Simulation summary

SiGe [P21/m], (010) surface, 3.9 Å film, hydrogen-capped by DFT-PBEsol => EA 2.90 eV
Pb₆Se₅S [P-62m] by MACE-MPA-0 (machine-learned potential) => average volume per atom 30.0 Å^3/atom
KLaFe2O6 [P4/mmm], Zn substituting for Fe, 1 in 8 by DFT-r2SCAN => density of states within about 0.4 eV of the Fermi energy 0.112 states/eV per atom, total spin moment m_s of the cell 25.98 Bohr magnetons, largest local magnetic moment (spin contribution) 3.346 Bohr magnetons
Hf₃Ti₃C₂N₄ [P4mm] by DFT-HSE06 => density of states within about 0.4 eV of the Fermi energy 0.227 states/eV per atom
BaP₁₀ [Cmc2₁], point defect Sb(P) (site 6 of 8), 1/60 substitution by DFT-r2SCAN => lattice parameter along the a axis 6.512 angstrom, cell length b 12.91 angstrom, c lattice constant 12.15 angstrom, mean dopant-site bond length (CN = 3) 2.515 angstrom, relative change in volume per atom 0.998 %
Ta₂Te₃, point defect Se(Te) (site 1 of 3) in a sheet, 1/18 substitution by DFT-HSE06 => substitution energy E_sub -0.68 eV
WCrO₄(010) [Cmmm], slab thickness = 10.0 Å by DFT-HSE06 (remark: not the ground state) => density of states within about 0.2 eV of the Fermi energy 0.144 states/eV per atom, degree of spin polarisation around E_F 82.12 %, largest local magnetic moment (spin contribution) 2.705 Bohr magnetons
Pt₂Ni₃Si₂ [C2/m] by DFT-r2SCAN => compression modulus 224 GPa
InAlCl₆, point defect S(Cl) in a sheet, 1/24 substitution by r2SCAN+D3(BJ)-ATM => ionization energy 7.82 eV
Ca₂Zn₂In [P4/mbm], point defect Oᵢ×, 30-atom host supercell, chemical potentials taken from the elemental phases by DFT-HSE06 (remark: doubtful: it includes the strain energy of another functional's geometry) => defect formation enthalpy ΔH_f -3.30 eV
RaCoO6At [P312], (11-20) surface, 5.2 Å film by DFT-HSE06 => specific surface energy 0.69 J/m^2
CsCuCdSe2 [Cmme] by PET-OMAD-S (machine-learned potential) => Voigt–Reuss–Hill shear modulus 8.21 GPa, isotropic Young's modulus in the Voigt–Reuss–Hill (VRH) scheme 21.60 GPa, VRH Poisson's ratio 0.316, longitudinal wave speed c_L in a polycrystal 2.365 km/s, S-wave velocity of the polycrystalline material 1.226 km/s, Θ_D (elastic) 133.9 K
SrAgIn [P-62m] by PET-OMAD-S (machine-learned potential) => compression modulus 43 GPa
MgHfCd₂ [P4/mmm] by DFT-r2SCAN => density of states within about 0.4 eV of the Fermi energy 0.412 states/eV per atom
NpAsS(100) [P4/nmm], slab thickness = 5.7 Å by SOGGA => density of states within about 0.2 eV of the Fermi energy 2.107 states/eV per atom, degree of spin polarisation around E_F 96.90 %, largest local magnetic moment (spin contribution) 3.566 Bohr magnetons
BaPtAuBi2 [P21/m] by DFT-r2SCAN => density of states within about 0.2 eV of the Fermi energy 0.361 states/eV per atom